Computed values

Q: What does hybrid DFT (HSE06) give for a C vacancy with added 3 H near the interface of SiO2 on the polar faces of 4H-SiC (3.8 Å into the 4H-SiC from interface 1, the Si face, (0001), of 4H-SiC against SiO2) (remark: one site in one model; this method missed its lab check)?
A: The isotropic C-13 hyperfine coupling of the atom with the most spin (charge state +2) is 70.6 MHz.